InMe3 adsorbed on amorphous HfO2 with 6.7 F per nm², coverage 0.84 per nm², intact; r2SCAN+rVV10 (remark: one small patch, and a learned potential made the glass; the surface is metastable, as it has a lower form); shortest C-Hf bond length between adsorbate and surface 2.72 angstrom; shortest In-O bond length between adsorbate and surface 2.35 angstrom; largest change in In-C bond length on adsorption 0.095 angstrom